DFT results

Formula	Symmetry	Case	Theory	E_vac − E_VBM [eV]
PbBi2ThSi3O12	P213	(100) surface	r²SCAN	6.34